Simulation summary

When Ru diffusion along the symmetrical [1-10] tilt boundary (Σ = 3, (111) boundary plane) in face-centred cubic Cu is calculated with r²SCAN (remark: this method missed its lab check), the E_m of the Ru–vacancy complex on Cu sites, ∥ [1-10] is 1.15 eV and the E_m of the Ru–vacancy complex on Cu sites, ∥ [11-2] is 1.15 eV.